When neutral Vac_N in tetragonal Ta₄N₃ [I4/mmm, No. 139] (lowest-energy N site, referenced to elemental N) is calculated with PBEsol on rescaled r2SCAN geometries (remark: not checked against measurements), the ΔEf is 2.02 eV.

We ran r2SCAN+rVV10 on rescaled r2SCAN geometries on neutral Vac_Nb in hexagonal NbB₂ (niobium diboride) [P6/mmm, No. 191] (Nb chemical potential set to that of the pure element) (remark: not checked against measurements; the real crystal is probably full of vacancies, unlike this ideal one) and found that its ΔEf is 1.49 eV.